{"compound": "Bi2GeTeO8", "space_group": "P-1", "method": "r²SCAN+rVV10", "bulk modulus [GPa]": 127}
{"compound": "luzonite-type In0.25Ga0.75P", "method": "DFT (r2SCAN)", "bulk modulus [GPa]": 82}
{"compound": "Cu10Si3", "space_group": "P-43m", "method": "DFT (r2SCAN)", "bulk modulus [GPa]": 160}
{"compound": "Sc2WO6", "space_group": "P4_2/mnm", "method": "r²SCAN+U", "bulk modulus [GPa]": 202}